Computed values

| formula | system | functional | remark | result |
|---|---|---|---|---|
| glassy Ga2O3 | Ga atom (bonded to 4 O; 3.86 Å from the defect) at interstitial H (charge -1; as a hydroxyl; nearest metals Ga at 2.5 Å, Ga at 2.5 Å, Ga at 2.7 Å, Ga at 2.9 Å and Ga at 3.1 Å) | LAK on r2SCAN geometries | such values missed their lab check; a learned potential made the glass; metals trap two of the electrons; the sign means little, as η is near 1 | C_Q (e²qQ/h) of ⁷¹Ga 15.7 MHz |
| amorphous In-Ga mixed oxide with a molar In-to-Ga ratio of 1:5 | Ga atom (bonded to 4 O; 2.93 Å from the defect) at interstitial H (charge +1; as a hydroxyl; nearest metals Ga at 2.5 Å, In at 2.6 Å, Ga at 2.6 Å, In at 2.6 Å and Ga at 2.7 Å) | r2SCAN | such values missed their lab check; a learned potential made the glass | C_Q (e²qQ/h) of ⁷¹Ga 22.0 MHz; EFG tensor asymmetry 0.51 |
| amorphous Ga-Zn mixed oxide with a molar Ga-to-Zn ratio of 1:1 | Ga atom (bonded to 4 O; 3.62 Å from the defect) at an O vacancy (charge +2; the missing O was bonded to 1 Ga and 2 Zn; nearest metals Zn at 2.5 Å, Zn at 2.5 Å, Ga at 2.8 Å, Ga at 3.1 Å and Ga at 3.4 Å) | LAK on r2SCAN geometries | such values missed their lab check; a learned potential made the glass; includes a lasting rearrangement of the glass | C_Q (e²qQ/h) of ⁷¹Ga -14.9 MHz |
| amorphous In-Ga-Zn oxide (In:Ga:Zn = 1:4:1) | Ga atom (bonded to 4 O at 1.79 to 1.91 Å), defect-free, quenched sample 5 | r2SCAN | such values missed their lab check; a learned potential made the glass | C_Q (e²qQ/h) of ⁷¹Ga -19.1 MHz; EFG tensor asymmetry 0.64 |
| amorphous Ga-Zn oxide (Ga:Zn = 5:1) | Ga atom (bonded to 4 O; 3.85 Å from the defect) at interstitial H (charge -1; as H on metal; nearest metals Ga at 1.6 Å, Ga at 2.3 Å, Ga at 2.8 Å, Ga at 2.9 Å and Zn at 3.0 Å) | r2SCAN | such values missed their lab check; a learned potential made the glass; usually not the lowest form at this charge | C_Q (e²qQ/h) of ⁷¹Ga 25.7 MHz; EFG tensor asymmetry 0.67 |